Computed values

| compound | space group | case | experimental value | theory | result |
|---|---|---|---|---|---|
| ScZrGe3 | Pmmn | - | - | r2SCAN | density 6.32 g/cm³; energy above competing phases 44 meV/atom; cohesive energy 4.96 eV/atom; states at Fermi level 0.34 per eV per atom |
| ScP2 | C2/m | - | - | r2SCAN | density 3.11 g/cm³; energy above competing phases 237 meV/atom; cohesive energy 4.49 eV/atom; states at Fermi level 0.29 per eV per atom |
| U₂BC | P2₁/m | - | - | r2SCAN | density 14.47 g/cm³; energy above competing phases 190 meV/atom; cohesive energy 6.38 eV/atom; states at Fermi level 0.96 per eV per atom |
| Eu2MgHfO6 | R3 | - | - | r2SCAN | density 7.76 g/cm³; cohesive energy 6.18 eV/atom |
| C14 LaOs₂ | - | - | - | r2SCAN | density 15.00 g/cm³; energy above competing phases 55 meV/atom; cohesive energy 6.78 eV/atom; states at Fermi level 0.95 per eV per atom |
| La6C2Cl7 | C2/m | - | - | r2SCAN+rVV10 | density 4.53 g/cm³; energy above competing phases 58 meV/atom; cohesive energy 5.28 eV/atom; states at Fermi level 0.34 per eV per atom |
| TiFe₆Ga₂Ge₄ | P6/mmm | - | - | r2SCAN | density 7.59 g/cm³; energy above competing phases 11 meV/atom; cohesive energy 4.31 eV/atom; states at Fermi level 0.48 per eV per atom |
| zuktamrurite (iron diphosphide) | - | - | density 5.107 g/cm³ (loellingite, 298 K) | PBE | density 5.13 g/cm³; energy above competing phases -59 meV/atom; cohesive energy 4.53 eV/atom |
| lithium carbonate | C222₁ | - | Li2CO3 (zabuyelite, C2/c): density 2.1 g/cm³ (single crystal, calculated from X-ray cell) | r2SCAN | density 2.09 g/cm³; energy above competing phases 17 meV/atom; cohesive energy 5.22 eV/atom |
| Na₃Al₄Si₂ | Imm2 | no spin | - | r2SCAN | density 2.08 g/cm³; cohesive energy 2.98 eV/atom; states at Fermi level 0.22 per eV per atom |
| thallium uranate | Pbam | - | - | r2SCAN | density 9.04 g/cm³; cohesive energy 5.25 eV/atom |
| BaAl₂Te₄ | Cccm | - | - | PBE | density 4.55 g/cm³; energy above competing phases -64 meV/atom; cohesive energy 3.54 eV/atom |
| CuFeCl₆ | P2/c | - | - | r2SCAN+rVV10 | density 3.08 g/cm³; energy above competing phases 31 meV/atom; cohesive energy 2.99 eV/atom |
| LaRu₂Zn₂ | P4/nmm | - | - | r2SCAN | density 8.58 g/cm³; cohesive energy 3.97 eV/atom; states at Fermi level 0.58 per eV per atom |
| iron tetrafluoride | P-42₁m | - | - | r2SCAN+U | density 3.54 g/cm³; energy above competing phases 37 meV/atom |
| LaYNi2P2 | P-3m1 | - | - | r2SCAN | density 6.29 g/cm³; energy above competing phases 3 meV/atom; cohesive energy 5.32 eV/atom; states at Fermi level 0.44 per eV per atom |
| sodium yttrium oxide | P6₃/mmc | - | - | PBE | density 4.16 g/cm³; energy above competing phases 27 meV/atom; cohesive energy 5.65 eV/atom |
| LiAg3TiTe4 | P-43m | - | - | r2SCAN+rVV10 | density 5.65 g/cm³; energy above competing phases 36 meV/atom; cohesive energy 3.37 eV/atom |
| Rb2MnBr4 | I4/mmm | - | - | r2SCAN+U | density 3.70 g/cm³; energy above competing phases 7 meV/atom |
| At2ICl | Pm | - | - | r2SCAN+rVV10 | density 5.93 g/cm³ |
| Ca₂CrF₆ | Imma | - | - | PBE | density 3.17 g/cm³; energy above competing phases 75 meV/atom; cohesive energy 4.99 eV/atom |
| AuXeF₇ | P1 | - | - | r2SCAN+D4 | density 5.02 g/cm³; energy above competing phases 29 meV/atom |
| LaBiF6 | P-6m2 | - | - | r2SCAN | density 7.20 g/cm³; energy above competing phases 34 meV/atom; cohesive energy 4.96 eV/atom |
| Na2LiAs | Cmcm | - | - | PBE | density 2.30 g/cm³; energy above competing phases 53 meV/atom; cohesive energy 2.16 eV/atom |